DFT results

compound, symmetry, case, functional, E_vac − E_F [eV]
(110)-oriented tetragonal Al₂InIr₃ surface, P4/mmm, slab thickness = 8.4 Å, HSE06, 4.92
(110)-oriented monoclinic Zr₆C₅ surface, C2/m, slab thickness = 14.2 Å, r²SCAN, 2.58